formula, symmetry, case, theory, remark, result
Ru, "P6₃/mmc, No. 194", "Si–Si solute pair (both atoms on Ru lattice sites), 96 atoms in the defect-free supercell", PBEsol on rescaled r2SCAN geometries, "the same calculation in r2SCAN missed its lab check on indium's pairs in Cu and Ag; the interaction reaches far, so further shells and periodic images may matter", binding energy Eb in the most energetically favorable arrangement identified (positive values indicate attraction) 0.088 eV
Si on Hf's site near the interface of amorphous HfO2 on amorphous In3GaZn2O8, -, "0.2 Å into the amorphous In3GaZn2O8 from interface 1, at a site bonded to 6 O", DFT (r2SCAN), one site in one model; a metastable level in HSE06; the glass itself may hold the carrier; involves a charge at which the stack's own anions bond to each other; not converged with the cell's size; the same calculation in HSE06 missed its lab check, Fermi level above the amorphous In₃GaZn₂O₈ VBM at which charge states +2 and +1 have equal formation energy 0.46 eV
monoclinic HfO2, P21/c, "Si on Hf's site next to Si on Hf's site, net spin 1 μB at charge +1 and 0 μB at charge 0", hybrid DFT (HSE06), "such barriers missed their lab check, and real ones can be far lower", "electron capture barrier Eb (classical, CCD, initial charge state q = +1) 1.01 eV"
reaction Al(N(CH₃)₂)2* + CuCl* → Al(N(CH₃)₂)2Cl* + Cu* on Al/Cu-terminated θ-CuAl₂(101), -, -, r2SCAN+rVV10//rev-vdW-DF2, this method puts whole depositions too far uphill, energy of reaction with all species adsorbed separately -0.64 eV
Pt(111)/a-Al₂O₃/Pt(111), -, O atom (bonded to 3 Al at 1.83 to 1.91 Å; 4.1 Å into the amorphous Al2O3 from the electrode's outer plane) in a stack, r2SCAN ΔSCF, atoms' shifts narrowly missed their lab check; one small model of the interface; the shift's zero is unsure by a few tenths of an eV, ΔBE(O 1s) vs. the mean in amorphous Al₂O₃ at 3–5.5 Å from the metal -0.68 eV
pristine (101̄0) surface of wurtzite ZnO, -, "ordered monolayer of the phosphonic acid C11H25O4P (R-PO(OH)2 → RPO3H* + H*, R = 11-hydroxyundecyl, H* on a surface anion), molecular coverage 3.98 nm⁻², 2 per periodic cell", BEEF-vdW on rev-vdW-DF2 geometries, "this kind of calculation missed its lab check; such changes were mostly too negative; a proton has passed between the heads, so the equation gives their average form", "ΔWF upon coating (vacuum-level offset, band bending not included) 0.91 eV"
CH₃OH adsorbed on the Mo(321) surface precovered with 1.2 × 10^14 C₆H₆/cm², -, A = 1.67 nm², r2SCAN+rVV10//rev-vdW-DF2, the same calculation in rev-vdW-DF2 missed its lab check on clean surfaces; the clean surface's cell may differ in width, adsorption energy difference from the bare surface (positive if weaker) 0.11 eV
Si₀.₅Ge₀.₅(100)-(2×1):H (one H per dimer atom), -, "etch step H(g) → H (on the site's neighbour Ge), with the surface's Ge-Ge parted (the first reaction of H• near the Ge-Ge back bond of (*Ge)(*Si)(*SiH)GeH), near the site: one Ge that starts bonded to Si at 2.38, Ge at 2.44, Ge at 2.44 and Ge at 2.46 Å, 1.22 nm² cell", HSE06-D3(BJ)//r2SCAN+rVV10, "its k-points omit Γ, so the gap may be too wide; one random arrangement of the alloy", "computed E_gap (thin slab, incl. surface states, before reaction) 2.07 eV; E_HOMO (slab, before reaction, vs. vacuum) -5.26 eV; vacuum-aligned LUMO level of the starting slab -3.19 eV; computed E_gap (thin slab, incl. surface states, products adsorbed) 0.94 eV"
SiCl₂N(CH₃)₂* dissociation to N(CH₃)₂* + SiCl₂* on Mo₅Si₃(110)-Si, -, -, r2SCAN+rVV10//rev-vdW-DF2, the same calculation in rev-vdW-DF2 missed its lab check, activation energy from the adsorbed reactant 0.67 eV
cubic diamond (C), -, "Co_C defect, charge -1, spin 1, about C3v symmetry, nucleus: C with 4 C at 1.52 to 1.55 Å, 3.91 Å from the atom with the most spin, mean of 6 alike", hybrid DFT (HSE06), -, ¹³C hyperfine tensor eigenvalue with the smallest absolute value 10.2 MHz; ¹³C hyperfine principal value A2 (intermediate in magnitude) 10.3 MHz; largest-magnitude principal value of the ¹³C hyperfine tensor 13.9 MHz; part of the ¹³C hyperfine constant a_iso due to core-electron spin polarization -0.90 MHz
"hydroxylated α-Al2O3(0001), with 15.3 bridging OH per nm²", -, "O atom (in C10H14IrO4; bonded to C and Ir; O-C 1.28 Å, O-Ir 1.99 Å; one of 2 alike) of the adsorbed product of the step O-H* + Ir(acac)3 → O-Ir(acac)2* + Hacac, coverage 0.73 per nm²", PBEsol ΔSCF on r2SCAN+rVV10 geometries, not checked against measurements; the product may have lower forms, core-level O 1s binding-energy shift (relative to O bonded to C and Ir in gaseous Ir(acac)3) -0.86 eV
perovskite BaZrO₃ with 2 Y substituting for Zr and 1 O vacancy per 8 formula units, -, "minimum-energy arrangement among those tried, cell and ions relaxed to zero stress, Pmm2", r2SCAN+rVV10, not checked against measurements, maximum deviation of oxygen from its ideal crystallographic position 0.45 Å
an extra Zr atom in hydrogenated amorphous silicon nitride (SiN:H) with 20% H, -, "charge +2, mean over cells' lowest sites", DFT (r2SCAN), the glass is a bond-switching model, QTAIM charge of Zr 2.38 e; total spin moment M_tot 0.0 μ_B
decomposition of adsorbed Si₃H₈ to adsorbed SiH₃SiHSiH₃ and adsorbed H on silicon-terminated TaSi₂(101̄2) with 11.8 preadsorbed silicon atoms per square nanometer, -, A = 1.53 nm², harmonic transition-state theory on rev-vdW-DF2, this method missed its lab check on clean surfaces' barriers, "log10(kf/s⁻¹) at 200 °C 7.1; log10(kf/s⁻¹) at 300 °C 8.0; log10(kf/s⁻¹) at 400 °C 8.5; log10 of the reverse rate constant in s⁻¹ at 300 °C, per site at unit coverages -1.9; reactive sticking coefficient at 300 °C (log10) -3.2"
wurtzite GaN, P63mc, "Pd on Ga's site, neutral, 3 unpaired electrons, 1e20 defects/cm³", HSE06 (partly with r2SCAN force constants) + T-matrix and Boltzmann transport, the same calculation in r2SCAN missed its lab check; leaves out scattering by the defect's spin or reorientation, average rate of phonon scattering by defects at 1 THz from bond-stiffness changes alone 0.028 ns⁻¹; average rate of phonon scattering by defects at 1.5 THz from bond-stiffness changes alone 0.16 ns⁻¹; average rate of phonon scattering by defects at 2 THz from bond-stiffness changes alone 0.60 ns⁻¹; average rate of phonon scattering by defects at 3 THz from bond-stiffness changes alone 6.9 ns⁻¹; average rate of phonon scattering by defects at 4 THz from bond-stiffness changes alone 79 ns⁻¹; average rate of phonon scattering by defects at 6 THz from bond-stiffness changes alone 39 ns⁻¹
ordered Hf₀.₅Zr₀.₅O₂, "Pc, No. 7", "Hᵢ–F_O pair, O site, CN = 1 Hf + 2 Zr, ⟨d⟩ = 2.11 Å, M = 0 μB (q = 0) and 1 μB (q = -1)", DFT (r2SCAN), one charge is never the lowest (negative U); this method missed its lab check, (-1/0) acceptor level above the valence band 4.33 eV; (-1/0) acceptor level below the conduction band 0.13 eV
Re, "P6₃/mmc, No. 194", "Cd diffusing by the vacancy mechanism, substituting for Re, as a complex with a vacant Re site", DFT (r2SCAN), -, q_Bader(Cd) at the transition state 0.08 e; μ(Cd) at the transition state 0 μ_B; transition-state relaxation volume 0.1 Å^3; nearest cadmium-rhenium distance at the transition state 2.77 Å
Cl_O defect in a-In-Ga-Zn-O with a cation ratio of In:Ga:Zn = 2:1:1, -, -, hybrid DFT (HSE06), a learned potential made the glass; not checked against measurements; a lower hop is often missed; one hop doesn't show how mobile it is, "σ(Ea) over sites, lowest single hop of Cl, q = +1 0.68 eV"
amorphous In-Ga-O with In:Ga = 1:2, -, "In atom (bonded to 6 O; to 5 O without the defect; 3.37 Å from the defect) at an O vacancy (charge +2; the missing O was bonded to 2 Ga; nearest metals Ga at 2.2 Å, Ga at 2.7 Å, Ga at 2.9 Å, In at 3.4 Å and In at 3.5 Å)", DFT (r2SCAN), "not checked against measurements; a learned potential made the glass; without the cell's charged background, about 0.2 eV higher per unit of positive charge; with the core hole its sign may differ", "initial-state ΔBE(In 1s) vs. the In mean in the defect-free film 0.41 eV; initial-state contribution to the In 1s binding energy shift, referenced to the same atom with no defect present 0.00 eV"
the reaction CH3CH(CH3)CH3* → CH3CH(CH2)CH3* + H* on Al-terminated γ-TiAl(110) precovered with 4.4 Al(CH3) per nm², -, 1.37 nm² cell, harmonic transition-state theory on RPBE//rev-vdW-DF2, -, "log10 of the reverse rate constant in s⁻¹ at 300 °C, per site at unit coverages 5.3; log10 of the unblocked reaction probability per gas-surface encounter at 300 °C (no blocking by the layer) -25.8"
α-cristobalite SiO2(101) with 4.9 single silanols per nm², -, "band of the symmetric C-H stretch of CH3 bonded to Si (3 modes per cell) at the reacting site before the step O-SiMe3* + Si2Cl6 → O-Si(SiCl3)Cl2* + SiMe3Cl (earlier: SiMe3(NMe2) binds at O-H and loses NMe2 as HNMe2; SiCl3 = trichlorosilyl), 1.6 nm² cell", DFT-PBEsol, such values missed their lab check in r2SCAN+rVV10, mean harmonic wavenumber weighted by IR intensity 2945 1/cm
bare bixbyite Y₂O₃(111) surface, -, "reaction Y(OCH3)* + CH3OH(g) → Y(OCH3)2* + H* (on O) at a top Y atom (originally bonded to 5 O), cell area 1.94 nm²", r2SCAN+rVV10, not checked against measurements; a state may be metastable, ligand-uptake reaction energy -1.77 eV
Y-O bond-breaking reaction in wet etching of Y silicate by aqueous H₃PO₄ (cluster model Y(OH)₂(H₂O)-OSi(OH)₃), -, "3 additional explicit water molecules, 1 M etchant, pathway in which the metal first binds the incoming group", ωB97M-V/C-PCM//B3LYP-D4, "this method missed its lab check; includes the metal's uptake of water; the metal may hold too few waters; forms with a further bridge, which can be much lower, were left out", "complexation free energy at 25 °C (reactant complex minus separated reactants) -131.4 kJ mol⁻¹; relative Gibbs energy of TS1 (Y-O formation, 25 °C, separated reactants taken as zero) -123.8 kJ mol⁻¹; free energy of intermediate 1 (bond not yet cleaved, new ligand other than water bound to the metal) at 25 °C with respect to the separated reactants -171.1 kJ mol⁻¹; relative free energy of TS2 at 25 °C (Y-O bond formation, separated reactants taken as zero) -143.0 kJ mol⁻¹; Gibbs free energy of the second intermediate (bond intact, new non-water ligand on the metal) relative to the separated reactants at 25 °C -178.2 kJ mol⁻¹"
amorphous Ru72Ta18N10, -, melt-quenched, r2SCAN on PBEsol geometries, a learned potential made the glass, rough relative contribution of ruthenium to the PDOS at the Fermi level 88 %; rough relative contribution of tantalum to the PDOS at the Fermi level 10 %; rough relative contribution of nitrogen to the PDOS at the Fermi level 1 %
rutile SnO2, P42/mnm, "Ca on Sn's site, net spin 2 μB at charge 0 and 1 μB at charge -1", DFT (r2SCAN), the spin is unsure; a lower electronic state was found; such values missed their lab check, PL band width W(0 K) for electron capture by the 0 state 0.37 eV
the aqueous cleavage of the Sn-O bond of Sn(CH3)(OH)2-OSn(OH)2CH3 (a cluster model of a tin-oxo resist) by H2PO4⁻, -, "3 further explicit waters, etchant at 1 mol/L, a path on which the metal first binds the new group", r2SCAN-D4/SMD//B3LYP-D4, "this method missed its lab check; no saddle was found, so a constrained structure stands in for it; includes the metal's uptake of water; the metal may hold too few waters; forms with a further bridge, which can be much lower, were left out", "Gibbs energy of the third transition state relative to the separated reactants (Sn-O forms and Sn-O breaks, 25 °C) -29.7 kJ/mol"
interstitial H near the interface of amorphous HfO2 on monolayer WS2, -, "0.4 Å into the monolayer WS2 from interface 1, bonded to 1 O at charge +1, bonded to 1 Hf at charge -1, Fermi level at the VBM of monolayer WS2, against H2 molecules", HSE06+D3(BJ), one site in one model; its depth differs with its charge; not checked against measurements, formation energy of the defect with charge q = -1 2.37 eV
In2O3 (Ia-3) with Br on 4.17% of the O sites (1.9×10²¹ cm⁻³), -, "periodic array of neutral dopants, at the undoped r2SCAN lattice, no spin-orbit coupling", HSE06 on r2SCAN geometries, not checked against measurements, EF − EC (undoped host with the same number of electrons in jellium) 1.774 eV
gaseous NbCl5(NMe3), -, name: pentachloro(trimethylamine)niobium, B2GP-PLYP-D3(BJ)//ωB97X-D3(BJ), not checked against measurements, vertical IE 10.35 eV; adiabatic IE to a weakly bound cationic complex of fragments 8.34 eV; vertical first electron affinity 2.36 eV; adiabatic electron affinity (AEA) 2.76 eV; vertical detachment energy of the anion 2.93 eV
"reaction of adsorbed Al(CH₃CH(CH₂)CH₃)3 with adsorbed CuI to Al(CH₃CH(CH₂)CH₃)3I* + Cu* on η2 phase CuAl(001), Al/Cu-terminated, axes b < c < a", -, -, harmonic transition-state theory on r2SCAN+rVV10//rev-vdW-DF2, "the same calculation in rev-vdW-DF2 missed its lab check on barriers; only an estimate, as no saddle converged", "log10 of the reverse rate constant in s⁻¹ at 300 °C, per site at unit coverages 13.1"
bare (100)-oriented MgO surface, -, "one impact of a neutral 50 eV Ar atom, incident along the normal, on a line that passes 1.09 Å from O at the top and 1.11 Å from Mg at the top, slab at 0 K, at the moment of the greatest force on the projectile", r2SCAN molecular dynamics, "the total energy wasn't well conserved; one trajectory, not a mean", projectile kinetic energy Ek 22.53 eV
amorphous In-Ga oxide (In:Ga = 2:1), -, "O atom (bonded to 2 In and 1 Ga at 1.83 to 2.20 Å), defect-free, quenched sample 3", r2SCAN with semicore states, "such values missed their lab check; a learned potential made the glass; the sign means little, as η is near 1", ¹⁷O NMR quadrupolar coupling parameter C_Q -4.44 MHz